r2SCAN shifted to the HSE06 gap run on spinel CdAl2S4 finished: onset of direct absorption at 10 per μm = 4.54 eV, direct absorption at 589 nm = 0.00 per μm, efficiency of an ideal solar cell 0.5 μm thick by direct absorption = 0.8 %
r2SCAN shifted to the HSE06 gap run on Ba2LaBiO6 [Fm-3m] finished: onset of direct absorption at 10 per μm = 4.67 eV, direct absorption at 589 nm = 0.00 per μm, efficiency of an ideal solar cell 0.5 μm thick by direct absorption = 0.0 %
r2SCAN+rVV10 shifted to the HSE06 gap run on NaCu2PaCl8 [P-1] finished: onset of direct absorption at 10 per μm = 1.95 eV, efficiency of an ideal solar cell 0.5 μm thick by direct absorption = 20.6 %
r2SCAN+rVV10 shifted to the HSE06 gap run on HeAs2O3 [Fd-3m] finished: onset of direct absorption at 10 per μm = 5.70 eV, direct absorption at 589 nm = 0.00 per μm, efficiency of an ideal solar cell 0.5 μm thick by direct absorption = 0.0 %
r2SCAN+U+rVV10 shifted to the HSE06 gap run on Cs2KFeCl6 [Fm-3m] finished: onset of direct absorption at 10 per μm = 3.72 eV, direct absorption at 589 nm = 0.00 per μm, efficiency of an ideal solar cell 0.5 μm thick by direct absorption = 1.4 %
r2SCAN+rVV10 shifted to the HSE06 gap run on alpha-N [Pa-3] finished: onset of direct absorption at 10 per μm = 10.76 eV, direct absorption at 589 nm = 0.00 per μm, efficiency of an ideal solar cell 0.5 μm thick by direct absorption = 0.0 %
r2SCAN shifted to the HSE06 gap run on Rb8Ga5H15 [Fd-3] finished: onset of direct absorption at 10 per μm = 3.81 eV, direct absorption at 589 nm = 0.00 per μm, efficiency of an ideal solar cell 0.5 μm thick by direct absorption = 0.5 %
r2SCAN shifted to the HSE06 gap run on Rb2PbUO6 [Fm-3m] finished: onset of direct absorption at 10 per μm = 3.14 eV, direct absorption at 589 nm = 0.00 per μm, efficiency of an ideal solar cell 0.5 μm thick by direct absorption = 5.3 %